{"formula": "Al₃PAs₂", "sg": "#156", "xc": "DFT-PBE", "cell volume per atom [Å3/atom]": 22.6}
{"formula": "alpha-cristobalite-like CO2", "sg": "P41212", "case": "-1.2% biaxial strain in the (001) plane", "xc": "GW (G₀W₀@PBE)", "calculated minimum direct energy gap [eV]": 9.843}
{"formula": "Mn₂Cu₃Ni₃", "sg": "#99", "xc": "DFT (LDA)", "remark": "doubtful: it includes the strain energy of another functional's geometry", "heat of formation [eV atom⁻¹]": 0.09}
{"formula": "Fe₂PtPd", "sg": "#139", "xc": "PET-OMat-S (machine-learned potential)", "shear modulus (VRH average) [GPa]": 83.82, "isotropic Young's modulus in the Voigt–Reuss–Hill (VRH) scheme [GPa]": 215.1, "elastic constant C11 [GPa]": 224.8, "elastic constant C12 [GPa]": 124.5, "elastic constant C13 [GPa]": 131.1, "elastic constant C33 [GPa]": 271.0}